Calculated properties

When indium incorporated on the aluminum sublattice (InAl) in NaMg2AlS4 in I-42m (1 out of 8) is calculated with HSE06 hybrid DFT, the lattice parameter a is 5.963 angstrom, the c-axis lattice parameter is 10.34 angstrom, the avg. dopant–NN distance (4 neighbors) is 2.448 angstrom and the volume change per atom is 0.990 %. We ran vdW-DF on the (001) surface of Pt5Ni4 in C2/m (7.6 Å film) and found that its net magnetization is 0.46 μ_B/atom. We ran r2SCAN meta-GGA on the (0 1 0) Ta2Rh3 surface in Fdd2 (13.1 Å slab) and found that its ⟨d_NN⟩ is 2.546 angstrom, its slab thickness between the outermost nuclei is 12.16 angstrom and its minimum atomic pair distance r_min is 2.421 angstrom. We ran r2SCAN meta-GGA on Nb4InGaB2 in P-6m2 and found that its lattice parameter a is 3.221 angstrom and its c-axis lattice parameter is 14.09 angstrom. We ran MS1 on a neutral native copper interstitial (Cu_i) in NbCuSe2 in P63mc (simulation box of 32 atoms) and found that its D(E) averaged from about 0.4 eV below to about 0.4 eV above E_F is 0.222 states/eV per atom. When the (1 0 0) SrRh2Ga2 surface in P4/nmm (4.3 Å slab) is calculated with r2SCAN meta-GGA, the surface energy γ is 1.12 J m⁻². When Cu substituting for Ta in 2H-TaSe2 in P63/mmc (1 in 8) is calculated with r2SCAN meta-GGA, the D(E) averaged from about 0.4 eV below to about 0.4 eV above E_F is 0.466 states/eV per atom. We ran r2SCAN+SOC on Sc5Pt4Ga in P4/mmm and found that its D(E) averaged from about 0.4 eV below to about 0.4 eV above E_F is 0.549 states/eV per atom.